r2SCAN+rVV10 gives the reaction N-H* + Ru(tmm)(CO)3 → N-Ru(CO)3(tmm·H)* (Ru(tmm)(CO)3 = tricarbonyl(trimethylenemethane)ruthenium) on a-Si<sub>3</sub>N<sub>4</sub> with 4.3 NH<sub>2</sub>/nm² and 4.3 NH/nm² (1.16 nm² of surface per supercell) (remark: its edge-sharing tetrahedra may be unusually reactive; one patch of a glass that a learned potential made; the reference surface relaxed to a lower form; the slab has a lower form) a r(H–C) for the bond formed, product structure of 1.09 Å and a r(Ru–N) for the bond formed, product structure of 2.12 Å.

r2SCAN+rVV10 gives the reaction O-H* + Mo(C6H6)2 → O-Mo(C6H6)(C6H6·H)* on OH-terminated amorphous HfO<sub>2</sub> (6.7 OH nm⁻²) (1.19 nm² of surface per supercell) (remark: one patch of a glass that a learned potential made) a r(H–C) for the bond formed, product structure of 1.10 Å and a r(Mo–O) for the bond formed, product structure of 2.00 Å.

r2SCAN+rVV10 predicts that the reaction O-H* + Ru(PhEt)(Et-chd) → O-Ru(PhEt)(Et-chd·H)* (Ru(PhEt)(Et-chd) = (1-ethyl-1,4-cyclohexadiene)(ethylbenzene)ruthenium) on amorphous Al2O3 with 7.2 OH per nm² (1.11 nm² cell) (remark: one patch of a glass that a learned potential made; the slab has a lower form) has a r(H–C) for the bond formed, product structure of 1.09 Å and a r(Ru–O) for the bond formed, product structure of 2.18 Å.

r2SCAN+rVV10 gives the reaction O-H* + Mo(PhEt)2 → O-Mo(PhEt)(PhEt·H)* (Mo(PhEt)2 = bis(ethylbenzene)molybdenum) on monoclinic ZrO<sub>2</sub>(-111), hydroxylated (4.5 bridging OH per nm²) (1.33 nm² of surface per supercell) a r(H–C) for the bond formed, product structure of 1.09 Å and a r(Mo–O) for the bond formed, product structure of 2.09 Å.

r2SCAN+rVV10 gives the reaction O-H* + Ru(tmm)(CO)3 → O-Ru(CO)3(tmm·H)* (Ru(tmm)(CO)3 = tricarbonyl(trimethylenemethane)ruthenium) on (0001) surface of wurtzite CoO bearing 5.7 bridging OH groups per square nanometre, representing cobalt native oxide (1.40 nm² of surface per supercell) a r(H–C) for the bond formed, product structure of 1.09 Å and a r(Ru–O) for the bond formed, product structure of 2.10 Å.

r2SCAN+rVV10 predicts that the reaction O-H* + hexyne → O-(hexyne·H)* (hexyne = 3-hexyne) on methylated amorphous SiO2 (a model of SiOCH), with 2.8 Si-CH3 and 1.4 OH per nm² (1.45 nm² cell) (remark: one patch of a glass that a learned potential made; the slab may have a lower form) has a r(H–C) for the bond formed, product structure of 1.09 Å and a r(C–O) for the bond formed, product structure of 1.39 Å.

r2SCAN+rVV10 predicts that the reaction C2H5* → H* + C2H4(g) (β-hydride elimination; the group's β H atom goes to the C atom that bore the alkyl) at two neighbouring atoms of a step's edge (C-C2H5 and C-H) on stepped (0001) surface of 4H-SiC (bilayer step height), all other surface sites capped by H (slab model with a 2.62 nm² lateral cell) has a d_H-C (new bond, final state) of 1.10 Å.

r2SCAN+rVV10 predicts that the reaction O-H* + Ru(chd)(CO)3 → O-Ru(CO)3(chd·H)* (Ru(chd)(CO)3 = tricarbonyl(1,3-cyclohexadiene)ruthenium) on Mo native oxide, modeled as a-MoO<sub>3</sub> with 4.1 OH/nm² (1.46 nm² of surface per supercell) (remark: one patch of a glass that a learned potential made) has a r(H–C) for the bond formed, product structure of 1.09 Å and a r(Ru–O) for the bond formed, product structure of 2.11 Å.

r2SCAN+rVV10 gives the reaction O-H* + Ru(C6H6)(chd) → O-Ru(C6H6)(chd·H)* (Ru(C6H6)(chd) = (benzene)(1,3-cyclohexadiene)ruthenium) on OH-terminated amorphous TiO<sub>2</sub> (4.1 OH nm⁻²) (1.46 nm² of surface per supercell) (remark: one patch of a glass that a learned potential made) a r(H–C) for the bond formed, product structure of 1.09 Å and a r(Ru–O) for the bond formed, product structure of 2.04 Å.